Calculated properties

CaSn₃Se₄ (Pm3̄m) by optB88-vdW (remark: doubtful) -> ΔH_mix relative to SnSe (Fm3̄m) and CaSe (Fm3̄m) 2.610 meV atom⁻¹
CaSnSe₂ (P4/mmm) by DFT-HSE06 (remark: doubtful) -> ΔH_mix relative to SnSe (Fm3̄m) and CaSe (Fm3̄m) 0.959 meV atom⁻¹
Ca3SnSe4 (Pm-3m) by BEEF-vdW (remark: doubtful: the cell and its end members may not have kept one structure) -> ΔH_mix relative to SnSe (Fm3̄m) and CaSe (Fm3̄m) 10.83 meV atom⁻¹